DFT results

Sr2MgZn3Ge4 (P-4m2) / DFT-r2SCAN (remark: metallic, and in good metals electrons carry most of the heat) / bulk over shear modulus: 1.56 / longitudinal sound speed: 4.57 km/s / transverse sound speed: 2.69 km/s / mean sound speed: 2.98 km/s / Debye temperature: 322 K / minimum lattice thermal conductivity: 0.73 W/(m K)
Pr2O3 (Ia-3) / DFT-r2SCAN / bulk over shear modulus: 2.58 / longitudinal sound speed: 5.63 km/s / transverse sound speed: 2.85 km/s / mean sound speed: 3.19 km/s / Debye temperature: 364 K / minimum lattice thermal conductivity: 0.92 W/(m K)
TlAg(CO3)2 (R-3) / DFT-r2SCAN / bulk over shear modulus: 3.74 / longitudinal sound speed: 4.20 km/s / transverse sound speed: 1.86 km/s / mean sound speed: 2.10 km/s / Debye temperature: 271 K / minimum lattice thermal conductivity: 0.83 W/(m K)
CaMg2Al9 (R-3m) / DFT-r2SCAN (remark: metallic, and in good metals electrons carry most of the heat) / bulk over shear modulus: 2.42 / longitudinal sound speed: 6.59 km/s / transverse sound speed: 3.40 km/s / mean sound speed: 3.81 km/s / Debye temperature: 425 K / minimum lattice thermal conductivity: 1.0 W/(m K)
Pb5Al3F19 phase V / DFT-r2SCAN / bulk over shear modulus: 1.89 / longitudinal sound speed: 3.31 km/s / transverse sound speed: 1.84 km/s / mean sound speed: 2.05 km/s / Debye temperature: 255 K / minimum lattice thermal conductivity: 0.68 W/(m K)
LaIr3Ge2 (P6/mmm) / DFT-r2SCAN (remark: metallic, and in good metals electrons carry most of the heat) / bulk over shear modulus: 1.89 / longitudinal sound speed: 4.95 km/s / transverse sound speed: 2.76 km/s / mean sound speed: 3.07 km/s / Debye temperature: 351 K / minimum lattice thermal conductivity: 0.86 W/(m K)
CsCN5 (P21/c) / DFT-r2SCAN / bulk over shear modulus: 2.83 / longitudinal sound speed: 3.08 km/s / transverse sound speed: 1.51 km/s / mean sound speed: 1.70 km/s / Debye temperature: 199 K / minimum lattice thermal conductivity: 0.53 W/(m K)
Ba8Bi5As (I-4) / r²SCAN+rVV10 (remark: metallic, and in good metals electrons carry most of the heat) / bulk over shear modulus: 2.14 / longitudinal sound speed: 2.69 km/s / transverse sound speed: 1.44 km/s / mean sound speed: 1.61 km/s / Debye temperature: 139 K / minimum lattice thermal conductivity: 0.26 W/(m K)
Sr2Ni5Ge4 (C2/m) / DFT-r2SCAN (remark: metallic, and in good metals electrons carry most of the heat) / bulk over shear modulus: 1.84 / longitudinal sound speed: 4.23 km/s / transverse sound speed: 2.37 km/s / mean sound speed: 2.64 km/s / Debye temperature: 302 K / minimum lattice thermal conductivity: 0.74 W/(m K)
Ba2ZnSe2F2 (P-4m2) / DFT-r2SCAN / bulk over shear modulus: 1.87 / longitudinal sound speed: 4.08 km/s / transverse sound speed: 2.28 km/s / mean sound speed: 2.54 km/s / Debye temperature: 264 K / minimum lattice thermal conductivity: 0.59 W/(m K)
Sr7Pt3 (Pnma) / DFT-r2SCAN (remark: metallic, and in good metals electrons carry most of the heat) / bulk over shear modulus: 2.23 / longitudinal sound speed: 2.89 km/s / transverse sound speed: 1.53 km/s / mean sound speed: 1.71 km/s / Debye temperature: 156 K / minimum lattice thermal conductivity: 0.31 W/(m K)
NiNb3Se6 (P6322) / DFT-r2SCAN (remark: metallic, and in good metals electrons carry most of the heat) / bulk over shear modulus: 1.41 / longitudinal sound speed: 4.66 km/s / transverse sound speed: 2.81 km/s / mean sound speed: 3.11 km/s / Debye temperature: 341 K / minimum lattice thermal conductivity: 0.78 W/(m K)
Sb3SeS3 (P-1) / r²SCAN+rVV10 (remark: metallic, and in good metals electrons carry most of the heat) / bulk over shear modulus: 1.76 / longitudinal sound speed: 2.52 km/s / transverse sound speed: 1.43 km/s / mean sound speed: 1.59 km/s / Debye temperature: 157 K / minimum lattice thermal conductivity: 0.33 W/(m K)
Hf5Fe4Ir (P4/mmm) / DFT-r2SCAN (remark: metallic, and in good metals electrons carry most of the heat) / bulk over shear modulus: 2.14 / longitudinal sound speed: 4.47 km/s / transverse sound speed: 2.40 km/s / mean sound speed: 2.68 km/s / Debye temperature: 317 K / minimum lattice thermal conductivity: 0.82 W/(m K)
Ce(HCO2)3 (R3m) / r²SCAN+U / bulk over shear modulus: 2.65 / longitudinal sound speed: 5.91 km/s / transverse sound speed: 2.96 km/s / mean sound speed: 3.32 km/s / Debye temperature: 453 K / minimum lattice thermal conductivity: 1.4 W/(m K)
La2InSn2 (P4/mbm) / DFT-r2SCAN (remark: metallic, and in good metals electrons carry most of the heat) / bulk over shear modulus: 2.03 / longitudinal sound speed: 3.59 km/s / transverse sound speed: 1.96 km/s / mean sound speed: 2.18 km/s / Debye temperature: 208 K / minimum lattice thermal conductivity: 0.43 W/(m K)